Computed values

DFT-r2SCAN predicts that CaPtCd<sub>2</sub> in No. 63 has a ΔH<sub>f</sub> of -0.63 eV/atom.
r²SCAN+rVV10 gives Li<sub>5</sub>GeN<sub>3</sub> in No. 44 a ΔH<sub>f</sub> of -0.64 eV/atom.
DFT-HSE06 predicts that delafossite LaCuO<sub>2</sub> has a ΔH<sub>f</sub> of -2.43 eV/atom.
r²SCAN+rVV10 predicts that sodium aluminum hexafluoride in No. 14 has a ΔH<sub>f</sub> of -3.46 eV/atom. As measured, it has a formation enthalpy of -3284 kJ/mol (cryolite, 298 K).
DFT-r2SCAN predicts that CuAu<sub>3</sub>S<sub>2</sub> in No. 2 has a ΔH<sub>f</sub> of -0.13 eV/atom.
DFT-PBE predicts that lutetium carbodiimide in No. 191 has a ΔH<sub>f</sub> of -0.74 eV/atom.
r²SCAN+U predicts that K<sub>2</sub>ScCrO<sub>4</sub> in No. 10 has a ΔH<sub>f</sub> of -2.60 eV/atom.
DFT-PBE gives CoRhAs in No. 62 a ΔH<sub>f</sub> of -0.29 eV/atom.